DFT results

| Formula | Symmetry | Case | Theory | Remark | Electronic DOS in a window of about ±0.2 eV centered on the Fermi energy [states/eV per atom] |
|---|---|---|---|---|---|
| Pd2AgLi | Fm-3m | on the lattice of Pd2AgCu | DFT-PBE | doubtful | 0.347 |